We ran SG4 on Zr2PtPdAlGa (space group Amm2) (remark: doubtful: it includes the strain energy of another functional's geometry) and found that its enthalpy of mixing ΔH_mix from the P-6m2 end members Zr2PtPdGa2 and Zr2PtPdAl2 is 9.533 meV/atom.
We ran SG4 on Zr4Pt2Pd2AlGa3 (space group Imm2) (remark: doubtful: it includes the strain energy of another functional's geometry) and found that its enthalpy of mixing ΔH_mix from the P-6m2 end members Zr2PtPdGa2 and Zr2PtPdAl2 is -3.520 meV/atom.